r2SCAN meta-GGA gives a (201̄)-oriented Li₄Ti₅O₁₂ surface (space group C2/c) a specific surface energy of 1.01 J/m2.

r2SCAN meta-GGA gives a (011̄2)-oriented ScNb₂C₃ surface (space group P3̄m1) a specific surface energy of 1.50 J/m2.

r2SCAN meta-GGA predicts that a (21̄1)-oriented Rb₂MgZn₂Si₂H₁₀ surface (space group P1̄) has a specific surface energy of 0.13 J/m2.

r2SCAN meta-GGA predicts that a (120)-oriented SiB₃ surface (space group Imma) has a specific surface energy of 2.15 J/m2.

DFT-LDA predicts that a (110)-oriented Ac₂Pd₆Si surface (space group Pmmn) has a specific surface energy of 1.24 J/m2.

r2SCAN meta-GGA gives a (111)-oriented Cs₂NaYH₆ surface (space group Fm3̄m) a specific surface energy of 0.29 J/m2.

r2SCAN+rVV10 gives the (111) surface of KLi2SbTe4 (space group I-42m) a specific surface energy of 0.34 J/m2.

r2SCAN+rVV10 predicts that a (110)-oriented Ni₃B surface (space group Pnma) (NSP calculation) has a specific surface energy of 2.91 J/m2.

r2SCAN meta-GGA predicts that the (20-21) surface of HfZr3N2 (space group P-3m1) has a specific surface energy of 1.62 J/m2.

r2SCAN meta-GGA predicts that the (20-21) surface of LaAg35 (space group P-6m2) has a specific surface energy of 0.91 J/m2.

r2SCAN meta-GGA gives a (001)-oriented Ba₄Pm₂Cu₅TaO₁₄ surface (space group P4/mbm) a specific surface energy of 1.36 J/m2.

r2SCAN meta-GGA gives the (102) surface of CdGaAlSnAs4 (space group I-4) a specific surface energy of 0.66 J/m2.

r2SCAN meta-GGA predicts that a (001)-oriented GaZrCl surface (space group P4/nmm) has a specific surface energy of 0.06 J/m2.

r2SCAN meta-GGA gives a (112̄0)-oriented LiIrPt₃Zn₃ surface (space group R3̄m) a specific surface energy of 1.73 J/m2.

r2SCAN+rVV10 predicts that a (011̄5)-oriented Cs₂InGaF₆ surface (space group R3̄m) has a specific surface energy of 0.27 J/m2.

r2SCAN meta-GGA gives the (310) surface of Zr4As3 (space group I-43d) a specific surface energy of 1.35 J/m2.

r2SCAN meta-GGA predicts that the (11-22) surface of Hf3TaWSi3N (space group P-6c2) has a specific surface energy of 2.24 J/m2.

r2SCAN meta-GGA gives a (100)-oriented Ca₃Sn₂O₇ surface (space group Pnma) a specific surface energy of 1.25 J/m2.

r2SCAN meta-GGA gives a (010)-oriented CsAlGeO₄ surface (space group Pma2) a specific surface energy of 0.80 J/m2.

r2SCAN+rVV10 gives a (114)-oriented Mg₃Se₂S surface (space group I4̄m2) a specific surface energy of 0.82 J/m2.

r2SCAN meta-GGA gives a (010)-oriented BiAsO₃ surface (space group P2₁/c) a specific surface energy of 0.16 J/m2.

r2SCAN meta-GGA predicts that the (112) surface of Sr₄O₃(O₂) (space group P4/mmm) has a specific surface energy of 0.78 J/m2.

r2SCAN meta-GGA gives a (001)-oriented HfNiAl surface (space group Imma) (NSP calculation) a specific surface energy of 2.37 J/m2.

r2SCAN meta-GGA gives a (111)-oriented CoRhGeO₅ surface (space group P2₁/c) (NSP calculation) a specific surface energy of 1.54 J/m2.